According to vdW-DF2, PdRu6Sn4 (space group P3m1) (at 6 GPa) has a magnetic moment of 0.21 Bohr magnetons per atom.
According to HSE06, CrTi5MoN7 (space group R3m) (on the lattice of CrTi5HfN7) has a magnetic moment of 0.17 Bohr magnetons per atom.
At the optB88-vdW level, NiAgB2F8 (space group P-3m1) (on the lattice of PdAgB2F8) shows a magnetic moment of 0.11 Bohr magnetons per atom.
At the PBEsol+SOC level, Ca3CoNb2O9 (space group P-3m1) shows a magnetic moment of 0.20 Bohr magnetons per atom.
According to HSE06, Cu2CrSe4 (space group Aem2) has a magnetic moment of 0.14 Bohr magnetons per atom.
At the PBEsol+D3(BJ) level, LiCu2F6 (space group P321) shows a magnetic moment of 0.00 Bohr magnetons per atom.
At the PBEsol level, W2Fe3As (space group P63/mmc) (on the lattice of W2Fe3P) shows a magnetic moment of 0.33 Bohr magnetons per atom.
According to PBEsol, VMo2S4 (space group C2/m) (+2.4% uniaxial strain along [001], other dimensions held) has a magnetic moment of 0.24 Bohr magnetons per atom.